Mg5PdAl in No. 123 was studied in BLYP, where its density of states within about 0.2 eV of the Fermi level equals 0.345 states/eV per atom.
Within r2SCAN, Mo2CuNi in No. 25 is found to have a density of states within about 0.2 eV of the Fermi level of 0.739 states/eV per atom, a mean Fermi velocity of 3.203 10⁵ m/s, a Drude plasma energy (mean over directions) of 4.860 eV and a resistivity times mean free path, ρλ (mean over directions) of 9.935 10⁻¹⁶ Ω m².